First-principles data

[WC] Ru3RhAl4 [Cmmm]: calculated VBM–CBM gap = 0.00 eV
[optB86b-vdW] VCo6Ge6 [P6/mmm], on the lattice of HfCo6Ge6: calculated VBM–CBM gap = 0.00 eV
[r2SCAN] Co2Ge2Ni [P4/mbm, no. 127], under 20 GPa: calculated VBM–CBM gap = 0.00 eV
[HSE06] Gd2YMn4Sn4 [Immm] (remark: not the ground state): calculated VBM–CBM gap = 0.00 eV
[r2SCANh] CdCsF6Sc [P312, no. 149]: calculated VBM–CBM gap = 6.95 eV
[PBEsol+DMFT] Fe2NiZnP [P4/mmm] (remark: not the ground state): calculated VBM–CBM gap = 0.00 eV
[r2SCAN] CsCuF6 [R-3, no. 148], lattice fixed to that of CsAuF6: calculated VBM–CBM gap = 1.30 eV
[HISS+SOC] C8H5ClN2O6 [P-1, no. 2]: calculated VBM–CBM gap = 4.20 eV
[TASK] Bi2Ga2Se5 [P-3m1, no. 164]: calculated VBM–CBM gap = 0.00 eV
[PBEsol] Pd7Ni [Fm-3m], spins alternating (111) planes: calculated VBM–CBM gap = 0.00 eV
[SCAN] As2Mo [Cmc21, no. 36], -2% (001) biaxial strain: calculated VBM–CBM gap = 0.00 eV [observed: unstrained As2Mo (C2/m): band gap = 0 eV (a metal, no gap)]
[HSE06] BiSbSc8Te6 [Fmm2, no. 42], -2% axial strain in the [010] direction: calculated VBM–CBM gap = 0.00 eV
[HSE06] Ba2GeTe3 [P-3m1]: calculated VBM–CBM gap = 1.85 eV
[HISS] SeSnTeZn [R3m, no. 160]: calculated VBM–CBM gap = 0.73 eV
[HSE06] CoGaS8W4 [F-43m, no. 216]: calculated VBM–CBM gap = 0.00 eV
[HSE06] Ba2Y2O5 [P21/c] (remark: doubtful: the cell's symmetry or starting geometry may have kept it from a lower structure): calculated VBM–CBM gap = 4.23 eV